At the optB88-vdW level, a substitutional phosphorus impurity at the selenium site (site 2 of 3) in Sn3GeSe4 in Pmn21 (substitution level 1/16) shows a calculated widest band gap in the vicinity of the Fermi level of 0.235 eV and a calculated HOMO-LUMO gap of 0.000 eV.